Simulation summary

* BaAu₂Sn in P6₃/mmc, No. 194, In-for-Sn substitution, 1 in every 8 substituted: DFT (r2SCAN) lattice constant a 4.779 Å, lattice constant c 11.28 Å, mean distance from the doped site to its 6 nearest neighbours 2.818 Å, change in volume per atom -0.047 %
* Ti₂NbSi₂ in P4/mbm, No. 127, Sc-for-Ti substitution, 1 in every 12 substituted: r2SCAN-L (remark: doubtful: it includes the strain energy of another functional's geometry) substitution energy 0.40 eV
* Ca₅MgS₆ in C2/m, No. 12: MACE-MPA-0 (machine-learned potential) volume 22.5 Å³ per atom
* Fe₂Co (0 0 1) surface in Fmmm, No. 69, thickness t = 5.9 Å: EAM (force field) surface energy 1.53 J/m²
* AcHgO₆I in P312, No. 149, neutral Ac interstitial, calculated in a cell of 27 atoms: BLYP computed gap between filled and empty levels 0.000 eV
* Sr₃IrO₆ in P2₁/c, No. 14, Y-for-Sr substitution (8-fold site), 1 in every 12 substituted: MS1 (remark: not the ground state) computed gap between filled and empty levels 0.000 eV
* Rh8Cu in I4/mmm, (100) surface, 8.0 Å film: hybrid DFT (HSE06) (remark: doubtful: it includes the strain energy of another functional's geometry) surface energy 2.31 J/m²
* TiAgCuAl9 in P4mm, neutral Ag-on-Al antisite (next to 8 Al and 4 Ti), 24-atom cell: HSEsol density of states within about 0.4 eV of the Fermi level 0.347 states/eV per atom